| Crystal | System | Theory | Remark | Areal density of contacts from the film's Hf to the electrode's Rh [per nm²] | Shortest length of contacts from the film's Hf to the electrode's Rh [Å] | Mean length of contacts from the film's Hf to the electrode's Rh [Å] | Areal density of contacts from the film's Zr to the electrode's Rh [per nm²] | Shortest length of contacts from the film's Zr to the electrode's Rh [Å] | Mean length of contacts from the film's Zr to the electrode's Rh [Å] |
|---|---|---|---|---|---|---|---|---|---|
| ferroelectric orthorhombic (Pca2_1) Hf0.5Zr0.5O2(111) sandwiched between short-circuited Rh(111) electrodes | 6 cation planes thick, ordered alloy, fcc Rh strained to fit the film, abrupt single-domain model, polarization counted from cubic fluorite, with 1/2 N added for each outermost cation at its top interface, polarized toward the top interface, at the interface that the polarization points toward | r2SCAN+rVV10 | not checked against measurements | 13.3 | 2.85 | 3.35 | 13.3 | 2.95 | 3.35 |